formula; symmetry; functional; result
tetragonal Ca2ZrIr4Ge3; P-4m2, no. 115; r2SCAN meta-GGA; maximum ρλ over the transport axes 49.8 ×10⁻¹⁶ Ω m²
monoclinic Nb2Cr2C3; C2/m, no. 12; r2SCAN meta-GGA; maximum ρλ over the transport axes 27.8 ×10⁻¹⁶ Ω m²
rhombohedral CaLa3Pt3; R-3, no. 148; r2SCAN meta-GGA; maximum ρλ over the transport axes 37.4 ×10⁻¹⁶ Ω m²
tetragonal V2ZnGa; P4/mmm, no. 123; r2SCAN meta-GGA; maximum ρλ over the transport axes 17.9 ×10⁻¹⁶ Ω m²
trigonal Ag4ZnIn7; P-3m1, no. 164; r2SCAN meta-GGA; maximum ρλ over the transport axes 16.5 ×10⁻¹⁶ Ω m²
tetragonal MgTiPt4Zn2; P4/mmm, no. 123; r2SCAN meta-GGA; maximum ρλ over the transport axes 65.5 ×10⁻¹⁶ Ω m²
rhombohedral Y8CAs4S3; R-3m, no. 166; r2SCAN meta-GGA; maximum ρλ over the transport axes 27.9 ×10⁻¹⁶ Ω m²
orthorhombic Zr3Cu5Al6; Pmmn, no. 59; r2SCAN meta-GGA; "maximum ρλ over the transport axes 32.0 ×10⁻¹⁶ Ω m²; spin polarization P of the electric current 2 %"
Ti4NbC4; I4/m; r2SCAN meta-GGA; maximum ρλ over the transport axes 18.5 ×10⁻¹⁶ Ω m²
monoclinic Ba2NiP2; C2/m, no. 12; r2SCAN+rVV10; maximum ρλ over the transport axes 110 ×10⁻¹⁶ Ω m²
orthorhombic Ba4AgTe3; Pmmm, no. 47; r2SCAN+rVV10; maximum ρλ over the transport axes 70.0 ×10⁻¹⁶ Ω m²
orthorhombic Y5Pd4Si6; Immm, no. 71; r2SCAN meta-GGA; maximum ρλ over the transport axes 73.4 ×10⁻¹⁶ Ω m²
monoclinic Sr3PdGe3; C2/m, no. 12; r2SCAN meta-GGA; maximum ρλ over the transport axes 116 ×10⁻¹⁶ Ω m²
Zr2Ni2Ge; C2/c; r2SCAN meta-GGA; maximum ρλ over the transport axes 18.8 ×10⁻¹⁶ Ω m²
rhombohedral Ir2Pd3; R-3m, no. 166; r2SCAN meta-GGA; maximum ρλ over the transport axes 8.37 ×10⁻¹⁶ Ω m²
tetragonal Ni5ZnSe; P4/mmm, no. 123; r2SCAN meta-GGA; maximum ρλ over the transport axes 38.1 ×10⁻¹⁶ Ω m²
tetragonal ScTiGa2; P4/mmm, no. 123; r2SCAN meta-GGA; maximum ρλ over the transport axes 37.8 ×10⁻¹⁶ Ω m²
monoclinic Ba2Rh2Ga3; C2/m, no. 12; r2SCAN meta-GGA; maximum ρλ over the transport axes 28.8 ×10⁻¹⁶ Ω m²
orthorhombic Mg3Rh2Ag2; Cmmm, no. 65; r2SCAN meta-GGA; maximum ρλ over the transport axes 14.8 ×10⁻¹⁶ Ω m²
hexagonal Pd2SbTe2; P6_3/mmc, no. 194; r2SCAN+rVV10; maximum ρλ over the transport axes 16.4 ×10⁻¹⁶ Ω m²
tetragonal CaPtAuGe2; P4/nmm, no. 129; r2SCAN meta-GGA; maximum ρλ over the transport axes 18.9 ×10⁻¹⁶ Ω m²
tetragonal Cu9Fe9S16; P-42m, no. 111; r2SCAN meta-GGA; "maximum ρλ over the transport axes 194 ×10⁻¹⁶ Ω m²; spin polarization P of the electric current 65 %"
tetragonal La2Pd4Ga3Sb; P-4m2, no. 115; r2SCAN meta-GGA; maximum ρλ over the transport axes 51.7 ×10⁻¹⁶ Ω m²
La5MgIn6; Immm; r2SCAN meta-GGA; maximum ρλ over the transport axes 40.2 ×10⁻¹⁶ Ω m²
tetragonal MgZrAs; P4/nmm, no. 129; r2SCAN meta-GGA; maximum ρλ over the transport axes 21.0 ×10⁻¹⁶ Ω m²
tetragonal CaAu4Zn9; I4/mcm, no. 140; r2SCAN meta-GGA; maximum ρλ over the transport axes 16.6 ×10⁻¹⁶ Ω m²
Y5PtTe4; I4/mmm; r2SCAN+rVV10; maximum ρλ over the transport axes 95.5 ×10⁻¹⁶ Ω m²
monoclinic Y2CuAl3; Cm, no. 8; r2SCAN meta-GGA; "maximum ρλ over the transport axes 23.9 ×10⁻¹⁶ Ω m²; spin polarization P of the electric current 25 %"
tetragonal ZrNi12In3; P4/mmm, no. 123; r2SCAN meta-GGA; "maximum ρλ over the transport axes 29.4 ×10⁻¹⁶ Ω m²; spin polarization P of the electric current 17 %"
tetragonal Fe2Ni9Au; P4/mmm, no. 123; r2SCAN meta-GGA; "maximum ρλ over the transport axes 11.9 ×10⁻¹⁶ Ω m²; spin polarization P of the electric current 68 %"
orthorhombic LiCu2O3; Pmmn, no. 59; r2SCAN meta-GGA; maximum ρλ over the transport axes 123 ×10⁻¹⁶ Ω m²
orthorhombic LaFe2Al; Pmma, no. 51; r2SCAN meta-GGA; maximum ρλ over the transport axes 77.2 ×10⁻¹⁶ Ω m²